Formula  Space group  Method  Result  lab value
tetragonal potassium thallium scandium telluride KTl8ScTe6  I4/m  r2SCAN+rVV10  formation energy -0.6 eV atom⁻¹  -
Y6CrGe  P-4  r2SCAN meta-GGA  computed E_g 0.0 eV  -
tetragonal rhodium vanadate (RhVO4)  I41md  r2SCAN meta-GGA  formation energy -1.8 eV atom⁻¹  -
triclinic barium iridium oxide BaIrO4  P-1  r2SCAN meta-GGA  computed E_g 0.6 eV  -
orthorhombic yttrium niobium oxide YNbO3  Pnma  r2SCAN meta-GGA  calculated density 5.98 g cm⁻³; energy relative to competing phases -25 meV atom⁻¹; cohesion energy 7.12 eV atom⁻¹  -
La3GaP4  Pnma  r2SCAN+rVV10  net magnetization 0.0 Bohr magnetons per atom  -
wurtzite cadmium oxide  -  HSE06 hybrid DFT  computed E_g 1.1 eV  CdO (phase not stated): band gap 0.84 eV (indirect)
rhombohedral Be8SiB4  R3m  r2SCAN meta-GGA  incompressibility 159 GPa  -